We ran r²SCAN on an In atom (bonded to 5 O; 3.80 Å from the defect) at an O vacancy holding one H (charge +1; as H on metal; the missing O was bonded to 1 In, 1 Ga and 2 Zn; nearest metals Ga at 1.9 Å, Zn at 2.3 Å, In at 2.5 Å, Zn at 2.6 Å and Ga at 3.2 Å) in amorphous InGaZnO_x (In/Ga/Zn molar ratio 3/2/1) (remark: not checked against measurements; a learned potential made the glass; includes a lasting rearrangement of the glass; without the cell's charged background, about 0.2 eV higher per unit of positive charge; with the core hole its sign may differ) and found that its In 1s BE shift (initial state only) vs. mean In BE of the defect-free film is 0.36 eV and its initial-state ΔBE(In 1s) vs. the same atom without the defect is 0.25 eV.
When a single Zr adatom on Ir(100) is calculated with r²SCAN+rVV10, the closest Ir separation at the energetically most favourable adsorption site is 2.61 Å, the adatom z coordinate at its ground-state site, with the clean surface's topmost atom at z = 0 is 1.82 Å, the Bader charge q in the most favorable site is 1.56 e and the unsigned Hirshfeld spin moment of the adatom in its ground-state adsorption site is 0.00 μ_B.
We ran HSE06 ΔSCF on a Ga atom (bonded to 2 O at 1.84 to 1.85 Å and 2 As at 2.42 to 2.46 Å; 1.9 Å from the defect's centre; 0.9 Å into the In0.5Ga0.5As from the interface) at an O vacancy (charge +2; at the interface) in a stack of Al2O3 on cation-terminated In0.5Ga0.5As(001) (remark: atoms' shifts narrowly missed their lab check; one small model of the interface; the alloy is an ordered stand-in) and found that its Ga 2p binding energy shift referenced to the average in the interior of defect-free In$_{0.5}$Ga$_{0.5}$As is 0.03 eV.
We ran ωB97M-V//ωB97X-D3(BJ) on the gas-phase reaction EtCpRh(CO)2 + CH$_3$OH → Rh(CH$_3$O)(CO)$_2$ + EtCpH (EtCpH: 1-ethylcyclopentadiene) (remark: this method missed its lab check on activation energies; the saddle lies below the separated products) and found that its ΔH‡ (298 K, singlet path, vs. separated reactants) is 102.2 kJ mol⁻¹.
When an O atom (bonded to 4 Zn; 2.65 Å from the defect) at an O vacancy with one H 3.9 Å away (charge -1; as H on metal; the missing O was bonded to 1 In and 3 Zn; the metals nearest to the vacant site are Zn at 1.5 Å, Zn at 1.7 Å, Zn at 1.8 Å, Zn at 2.6 Å and Zn at 2.9 Å) in amorphous In-Zn oxide (In:Zn = 1:3) is calculated with LAK on r²SCAN geometries (remark: such values missed their lab check; a learned potential made the glass; metals trap two of the electrons, and in HSE06 such forms are almost never as stable as charge +1), the ¹⁷O quadrupole coupling C_Q (eQV_zz/h) is 3.85 MHz.
We ran rev-vdW-DF2 on the reaction SiH2Cl2* → SiH2Cl* + Cl* on Si-terminated Mo3Si(110) precovered with 3.7 PF3 per nm² (1.35 nm² cell) (remark: this method missed its lab check on clean surfaces' barriers; the layer rearranges into a higher form than its reference, and a lower one may exist) and found that its activation energy of the reverse reaction from the separately adsorbed products is 0.64 eV, its E$_{TS}$ relative to the gas-phase reactant is -0.36 eV and its change in transition-state energy from the clean surface, with both energies relative to the gas is 0.90 eV.
We ran harmonic transition-state theory on rev-vdW-DF2 on the formation of SiI$_2$N(C(CH$_3$)(NCH(CH$_3$)$_2$))(CH(CH$_3$)$_2$)* and I* from SiI$_3$N(C(CH$_3$)(NCH(CH$_3$)$_2$))(CH(CH$_3$)$_2$)* on the CoSi$_2$(110) surface terminated by Co and Si atoms (remark: this method missed its lab check on barriers; further bonds break past the saddle) and found that its log10 of the reverse rate constant in s⁻¹ at 300 °C, per site at unit coverages is -6.1 and its base-10 logarithm of the reactive sticking coefficient at 300 °C is -1.1.
When CdTe in F-43m (in biaxial tension in (111), equal strains in the plane, free along its normal) is calculated with PBEsol, the average in-plane true stress at 12% biaxial strain is 5.96 GPa and the average in-plane true stress at 14% biaxial strain is 6.38 GPa.